formula	space group	case	functional	remark	result
Sn$_{4}$Ge$_{3}$ (001) surface	C2/m	t$_{film}$ = 18.4 Å	DFT-PBE	-	density of states within about 0.2 eV of the Fermi energy 0.471 states/eV per atom
ordered Ga$_{0.5}$In$_{0.5}$N (10$\bar{1}$0) surface	R$\bar{3}$m	t$_{film}$ = 5.4 Å	DFT-PBE	doubtful: it includes the strain energy of another functional's geometry	surface energy 1.07 J/m2
C15 NbCo$_{2}$	-	-	DFT (LDA)	doubtful	largest local magnetic moment (spin contribution) 0.000 Bohr magnetons
BAl$_{3}$P$_{2}$As$_{2}$	P3m1	neutral v$_\text{As}$ (next to 1 Al and 3 B), supercell size: 32 atoms	DFT-r2SCAN	-	total spin moment per cell 1.002 Bohr magnetons; largest local magnetic moment (spin contribution) 0.180 Bohr magnetons
Al5PSbAs3	P1	neutral Al vacancy (next to 2 As and 2 Sb), 30-atom cell	DFT-PBEsol	-	mean outward relaxation of the nearest neighbours around the defect -0.320 Å; maximum displacement of a host atom from its unrelaxed position 0.542 Å
La$_{3}$YAl$_{4}$O$_{12}$	Im$\bar{3}$m	-	DFT-PBE	-	maximum phonon frequency at Γ (simulation cell) 738.6 cm⁻¹
2H-tungsten telluride	-	free-standing 2D crystal, 2-layer stack	DFT (LDA)	-	electron effective mass 0.30 mₑ
rhodium sesquioxide (Rh$_{2}$O$_{3}$)	R$\bar{3}$c	(0001) facet, t$_{film}$ = 7.0 Å	DFT-PBE	-	ionization energy 4.88 eV